{"formula": "Si-N bond cleavage in Si(NHSiH3)2(NH2)-NH2 (silicon nitride cluster model) by HO2⁻ in water, O-O bond of HO2⁻ retained", "case": "3 further explicit waters, etchant at 1 mol/L, associative path", "xc": "ωB97M-V/SMD//B3LYP-D4", "remark": "this method missed its lab check; in ωB97M-V/SMD it lies below a neighboring minimum, so is no barrier from that side", "Gibbs energy of the third transition state relative to the separated reactants (Si-N breaks, 25 °C) [kJ/mol]": 16.6}
{"formula": "the aqueous cleavage of the Si-O bond of SiF3-OSi(OH)F2 (a cluster model of SiO2) by water (helped by H3PO4)", "case": "3 further explicit waters, etchant at 1 mol/L, associative path", "xc": "r2SCAN-D4/SMD//B3LYP-D4", "remark": "this method missed its lab check; in ωB97M-V/SMD it lies below a neighboring minimum, so is no barrier from that side", "Gibbs energy of the third transition state relative to the separated reactants (H transfer, 25 °C) [kJ/mol]": 20.5}
{"formula": "aqueous-phase oxidation of Ga(OH)2(H2O)-PH2 (a model cluster for GaP) with H2O2 at the Ga-P bond", "case": "6 further explicit waters, etchant at 1 mol/L, multistep oxidation", "xc": "ωB97M-V/SMD//B3LYP-D4", "remark": "this method missed its lab check; probably too high, as this functional overestimates saddles with a long O-O bond; includes the metal's uptake of water; the metal may hold too few waters", "Gibbs energy of the third transition state relative to the separated reactants (P-O forms, Ga-P breaks, O-O breaks and H transfer, 25 °C) [kJ/mol]": 93.0}
{"formula": "Si-H bond of Si(OSiH3)(SiH3)2-H, a cluster model of silicon's native oxide, cleaved in water by OH⁻ with N(CH3)4⁺", "case": "3 further explicit waters, etchant at 1 mol/L, its parts already together, associative path", "xc": "PBE0-D3(BJ)/SMD//B3LYP-D4", "remark": "this method missed its lab check; in ωB97M-V/SMD it lies below a neighboring minimum, so is no barrier from that side", "Gibbs energy of the third transition state relative to the separated reactants (H transfer, 25 °C) [kJ/mol]": 13.9}
{"formula": "Si(CH2CH2CF3)(OH)2-OSiH3 + HF + H3O⁺ Si-O bond-cleavage step in water, on a cluster model of a low-κ film or silane monolayer", "case": "3 further explicit waters, etchant at 1 mol/L, its parts already together, associative path", "xc": "ωB97M-V/SMD//B3LYP-D4", "remark": "this method missed its lab check; in ωB97M-V/SMD it lies below a neighboring minimum, so is no barrier from that side", "Gibbs energy of the third transition state relative to the separated reactants (H transfer, 25 °C) [kJ/mol]": 44.8}
{"formula": "aqueous cleavage of the B-O bond of B(OH)F-OSi(OH)3 (a cluster model of borosilicate glass) by HF with H3PO4", "case": "3 further explicit waters, etchant at 1 mol/L, its parts already together, associative path", "xc": "ωB97M-V/SMD//B3LYP-D4", "remark": "this method missed its lab check; no saddle was found, so a constrained structure stands in for it", "Gibbs energy of the third transition state relative to the separated reactants (B-O breaks and 2 H transfers, 25 °C) [kJ/mol]": 27.6}
{"formula": "aqueous-phase scission of the silicon–oxygen bond in SiF3-OSi(OH)3 (a molecular model for SiO2) by the F⁻ ion", "case": "4 further explicit waters, etchant at 1 mol/L, associative path", "xc": "LC-ωPBE-D3(BJ)/SMD//B3LYP-D4", "remark": "this method missed its lab check; in ωB97M-V/SMD it lies below a neighboring minimum, so is no barrier from that side", "Gibbs energy of the third transition state relative to the separated reactants (2 H transfers, 25 °C) [kJ/mol]": -7.0, "Gibbs energy of the fourth transition state relative to the separated reactants (H transfer, 25 °C) [kJ/mol]": -12.4}
{"formula": "aqueous-phase attack of the H2F3⁻ ion that cleaves the Si–N bond of Si(NHSiH3)2(NH2)-NHSiH3 (a cluster representing silicon nitride)", "case": "3 further explicit waters, etchant at 1 mol/L, associative path", "xc": "r2SCAN-D4/SMD//B3LYP-D4", "remark": "this method missed its lab check", "Gibbs energy of the third transition state relative to the separated reactants (Si-N breaks, 25 °C) [kJ/mol]": -11.6, "Gibbs energy of the product complex relative to the separated reactants (25 °C) [kJ/mol]": -85.3}
{"formula": "corner-site Si(OH)-Si bond of a Si10 cluster model of H-terminated Si(111), oxidized in water by a H2O2 + NH3 mixture", "case": "3 further explicit waters, etchant at 1 mol/L, its parts already together, multistep oxidation", "xc": "PBE0-D3(BJ)/SMD//B3LYP-D4", "remark": "this method missed its lab check; no saddle was found, so a constrained structure stands in for it", "Gibbs energy of the third transition state relative to the separated reactants (Si-O forms, O-O breaks and H transfer, 25 °C) [kJ/mol]": 68.1}
{"formula": "Si-N hydrolysis step in acidic wet etching of SiCN (modeled by the SiF3-N(CH3)SiH3 cluster) with aqueous H3O⁺", "case": "3 further explicit waters, etchant at 1 mol/L, associative path", "xc": "ωB97M-V/SMD//B3LYP-D4", "remark": "this method missed its lab check; in ωB97M-V/SMD it lies below a neighboring minimum, so is no barrier from that side", "Gibbs energy of the third transition state relative to the separated reactants (H transfer, 25 °C) [kJ/mol]": 14.5}
{"formula": "aqueous-phase germanium–silicon bond oxidation of Ge(SiH3)(OH)2-SiH3 (a model cluster for SiGe) with H2O2 as the oxidizing agent and H3O⁺ present", "case": "3 further explicit waters, etchant at 1 mol/L, its parts already together, multistep oxidation", "xc": "r2SCAN-D4/SMD//B3LYP-D4", "remark": "this method missed its lab check", "Gibbs energy of the third transition state relative to the separated reactants (2 Ge-O bonds form, O-O breaks and 2 H transfers, 25 °C) [kJ/mol]": 25.1}
{"formula": "aqueous-phase scission of the germanium–oxygen bond in Ge(OGeH3)2(OH)-OGeH3 (a molecular model for GeO2) by the F⁻ ion", "case": "3 further explicit waters, etchant at 1 mol/L, associative path", "xc": "r2SCAN-D4/SMD//B3LYP-D4", "remark": "this method missed its lab check; in ωB97M-V/SMD it lies below a neighboring minimum, so is no barrier from that side", "Gibbs energy of the third transition state relative to the separated reactants (Ge-O breaks, 25 °C) [kJ/mol]": 58.4}